| crystal | system | method | remark | result |
|---|---|---|---|---|
| bare, unpassivated (100) TiN | Mo atom (in F5Mo; bonded to 5 F, and to N of the surface) of the adsorbed product of the step MoF6 → MoF5* + F*, coverage = 0.86/nm2 | PBEsol ΔSCF on r²SCAN+rVV10 geometries | its lab check passed, but had no case like this; the program warned about the relaxation's electronic state; may be in another magnetic state; its calibration, in a metal, may not carry over; the product may have lower forms; less sure for a transition metal in a compound | Fermi-referenced Mo 3d5/2 XPS binding energy calibrated to a single measured peak 228.92 eV |
| O-covered Mo(110) (0.50 ML, threefold sites, 2×1) | surface Mo atom (bonded to 2 O, H and 10 Mo; 1.1 Å below the adsorbate-free surface's top heavy atom) beside reacted SiHMe3 (split into C3H9Si (on O) and H (on Mo)), coverage = 0.89/nm2 | PBEsol ΔSCF on r²SCAN+rVV10 geometries | its lab check passed, but had no case like this; other products may be lower | Fermi-referenced Mo 3d5/2 XPS binding energy calibrated to a single measured peak 228.24 eV; XPS chemical shift of Mo 3d5/2 from the substrate component 0.35 eV |
| Ru(0001), with a quarter layer of O in hcp hollows (2×2) | Mo atom (in Cl4Mo; bonded to 4 Cl, and to 3 Ru of the surface) of reacted MoCl5 (split into Cl4Mo (on Ru) and Cl (on Ru)), coverage 0.99 per nm² | PBEsol ΔSCF on r²SCAN+rVV10 geometries | its lab check passed, but had no case like this; its calibration, in a metal, may not carry over; other products may be lower; less sure for a transition metal in a compound | Fermi-referenced Mo 3d5/2 XPS binding energy calibrated to a single measured peak 228.50 eV |
| monoclinic HfO2(010) between Mo(110) electrodes | Mo atom (bonded to 9 Mo at 2.57 to 3.19 Å and 1 Hf at 3.32 Å; in the electrode's outer plane) in a stack | PBEsol ΔSCF on r²SCAN geometries | atoms' shifts narrowly missed their lab check; one small model of the interface | XPS binding energy of Mo 3d5/2 with respect to the Fermi level, calibrated to a single experimental line 227.90 eV; Mo 3d CLS vs. mean BE inside the electrode -0.28 eV; Mo 3d BE shift due to initial-state effects, relative to the average BE inside the electrode -0.10 eV; Mo 3d final-state shift (screening part only) relative to the electrode-interior mean -0.18 eV |
| TiO₂(001) (anatase, hydroxylated, terminal OH at 4.7 nm⁻²) | Mo atom (in F5Mo; bonded to 5 F, and to O of the surface) of reacted MoF6 (split into F5MoO (with O from the slab, on Ti) and F (on Ti)), coverage = 0.78/nm2 | PBEsol ΔSCF on r²SCAN+rVV10 geometries | its lab check passed, but had no case like this; the real surface's full reconstruction is left out; its calibration, in a metal, may not carry over; other products may be lower; less sure, as electrons probably drifted into a level that the hole pulls down; functionals disagree widely; less sure for a transition metal in a compound | molybdenum 3d5/2 ionisation energy referred to the adsorbate-free surface's vacuum level after calibration against a single measured line 239.28 eV |
| bare NiSi(010), in the setting Pnma, whose b is the shortest axis | Mo atom (in Cl4Mo; bonded to 4 Cl, and to Si of the surface) of reacted MoCl5 (split into Cl4Mo (on Ni and Si) and Cl (on Si)), coverage 0.89 per nm² | r²SCAN ΔSCF on r²SCAN+rVV10 geometries | its lab check passed, but had no case like this; the thin slab distorts; the surface is metastable, as it has a lower form; its calibration, in a metal, may not carry over; other products may be lower; about the mean of a spin-split line; less sure for a transition metal in a compound | Fermi-referenced Mo 3d5/2 XPS binding energy calibrated to a single measured peak 228.05 eV |
| α-cristobalite SiO₂(101) surface with 4.9 single silanol groups per nm² | Mo atom (in ClH3MoO3; bonded to 3 O and Cl, and to 2 O of the surface) of the adsorbed product of the step O-MoCl2(OH)2* + H2O → O-MoCl(OH)3* + HCl (earlier: MoCl5 binds at O-H and loses Cl as HCl, then H2O replaces the grafted group's Cl with OH, releasing HCl (twice)), coverage = 0.61/nm2 | HSE06 ΔSCF on r²SCAN+rVV10 geometries | its lab check passed, but had no case like this; its calibration, in a metal, may not carry over; the product may have lower forms; about the mean of a spin-split line; functionals disagree widely; less sure for a transition metal in a compound | molybdenum 3d5/2 ionisation energy referred to the adsorbate-free surface's vacuum level after calibration against a single measured line 238.83 eV |
| bare, unpassivated (110) NiAl | Mo atom (bonded to 6 C) of intact adsorbed Mo(CO)6, coverage = 1.08/nm2 | RPBE ΔSCF on r²SCAN+rVV10 geometries | its lab check passed, but had no case like this; its calibration, in a metal, may not carry over; at best metastable, as a reacted form is lower; less sure for a transition metal in a compound | Fermi-referenced Mo 3d5/2 XPS binding energy calibrated to a single measured peak 228.58 eV |
| Mo(110)/a-Al₂O₃/Mo(110) | Mo atom (bonded to 1 O at 2.41 Å and 10 Mo at 2.60 to 3.25 Å; in the electrode's outer plane) in a stack | r²SCAN ΔSCF | atoms' shifts narrowly missed their lab check; one small model of the interface; the stack has a lower, rebuilt form | XPS binding energy of Mo 3d5/2 with respect to the Fermi level, calibrated to a single experimental line 228.04 eV; Mo 3d CLS vs. mean BE inside the electrode -0.03 eV |
| bare (111)-oriented rhodium surface | Mo atom (in Cl4Mo; bonded to 4 Cl, and to 3 Rh of the surface) of the adsorbed product of the step MoCl5 → MoCl4* + Cl*, coverage = 1.01/nm2 | RPBE ΔSCF on r²SCAN+rVV10 geometries | its lab check passed, but had no case like this; its calibration, in a metal, may not carry over; the product may have lower forms; about the mean of a spin-split line; less sure for a transition metal in a compound | Fermi-referenced Mo 3d5/2 XPS binding energy calibrated to a single measured peak 228.39 eV |
| fluorinated (1̄11) face of monoclinic-phase HfO₂ carrying 18.3 fluorine atoms per square nanometer | Mo atom (bonded to 2 O and 2 Cl, and to F of the surface) of intact adsorbed MoO2Cl2, coverage = 0.76/nm2 | PBEsol ΔSCF on r²SCAN+rVV10 geometries | its lab check passed, but had no case like this; the surface is metastable, as it has a lower form; its calibration, in a metal, may not carry over; a bond of the surface opens; less sure, as electrons probably drifted into a level that the hole pulls down; functionals disagree widely; less sure for a transition metal in a compound | molybdenum 3d5/2 ionisation energy referred to the adsorbate-free surface's vacuum level after calibration against a single measured line 239.24 eV |
| bare (110)-oriented tungsten surface | Mo atom (bonded to 6 F) of intact adsorbed MoF6, coverage = 0.88/nm2 | RPBE ΔSCF on r²SCAN+rVV10 geometries | its lab check passed, but had no case like this; partly dissociated, with a bond stretched by over 18%; its calibration, in a metal, may not carry over; at best metastable, as a reacted form is lower; about the mean of a spin-split line; less sure for a transition metal in a compound | Fermi-referenced Mo 3d5/2 XPS binding energy calibrated to a single measured peak 229.65 eV |